Crystal & Case & Functional & Highest integrated spin density on one CH2 moiety (Hirshfeld partitioning) & Hirshfeld ρ_s(SH group) \\
\hline
gaseous nOctSH⁺ & doublet, cation of: 1-octanethiol & ωB97X-D3(BJ) & 0.28 & 0.55 \\